Calculated properties

G0W0@r²SCAN (with r²SCAN's spin-orbit coupling added) predicts that HgMgSe2 [#31] has a computed offset of the smallest direct gap above the band gap in G0W0 with SOC of 0.00 eV. G0W0@r²SCAN (with r²SCAN's spin-orbit coupling added) predicts that brownmillerite Sr2In2O5 [Ima2] has a computed offset of the smallest direct gap above the band gap in G0W0 with SOC of 0.00 eV. G0W0@r²SCAN (with r²SCAN's spin-orbit coupling added) gives CdMg4Se5 [#156] a computed offset of the smallest direct gap above the band gap in G0W0 with SOC of 0.00 eV. G0W0@r²SCAN (with r²SCAN's spin-orbit coupling added) predicts that Cd2MgTe3 [#9] has a computed offset of the smallest direct gap above the band gap in G0W0 with SOC of 0.00 eV. G0W0@r²SCAN (with r²SCAN's spin-orbit coupling added) gives ScBi3O6 [#148] a computed offset of the smallest direct gap above the band gap in G0W0 with SOC of 0.13 eV. G0W0@r²SCAN (with r²SCAN's spin-orbit coupling added) predicts that ScBiO4 [#13] has a computed offset of the smallest direct gap above the band gap in G0W0 with SOC of 0.05 eV. G0W0@r²SCAN (with r²SCAN's spin-orbit coupling added) predicts that chalcopyrite AgAlS2 [I-42d] has a computed offset of the smallest direct gap above the band gap in G0W0 with SOC of 0.00 eV. G0W0@r²SCAN (with r²SCAN's spin-orbit coupling added) gives InZn2AgTe4 [#121] a computed offset of the smallest direct gap above the band gap in G0W0 with SOC of 0.00 eV. G0W0@r²SCAN (with r²SCAN's spin-orbit coupling added) predicts that InAsS4 [#82] has a computed offset of the smallest direct gap above the band gap in G0W0 with SOC of 0.25 eV. G0W0@r²SCAN (with r²SCAN's spin-orbit coupling added) gives ReTe2 [P-1] a computed offset of the smallest direct gap above the band gap in G0W0 with SOC of 0.35 eV. G0W0@r²SCAN (with r²SCAN's spin-orbit coupling added) predicts that BiLaCaSrO6 [#7] has a computed offset of the smallest direct gap above the band gap in G0W0 with SOC of 0.20 eV. G0W0@r²SCAN (with r²SCAN's spin-orbit coupling added) gives NbInBa2O6 [#225] a computed offset of the smallest direct gap above the band gap in G0W0 with SOC of 0.06 eV. G0W0@r²SCAN (with r²SCAN's spin-orbit coupling added) predicts that chalcopyrite BeGeAs2 has a computed offset of the smallest direct gap above the band gap in G0W0 with SOC of 0.37 eV. G0W0@r²SCAN (with r²SCAN's spin-orbit coupling added) predicts that AlAcO3 [#221] has a computed offset of the smallest direct gap above the band gap in G0W0 with SOC of 0.00 eV. G0W0@r²SCAN (with r²SCAN's spin-orbit coupling added) gives VMg2BiO6 [#63] a computed offset of the smallest direct gap above the band gap in G0W0 with SOC of 0.06 eV. G0W0@r²SCAN (with r²SCAN's spin-orbit coupling added) gives Sn2BeMgAs4 [#82] a computed offset of the smallest direct gap above the band gap in G0W0 with SOC of 0.00 eV. G0W0@r²SCAN (with r²SCAN's spin-orbit coupling added) predicts that AlAgSeS [#9] has a computed offset of the smallest direct gap above the band gap in G0W0 with SOC of 0.00 eV. G0W0@r²SCAN (with r²SCAN's spin-orbit coupling added) gives AlSb [F-43m] a computed offset of the smallest direct gap above the band gap in G0W0 with SOC of 0.53 eV.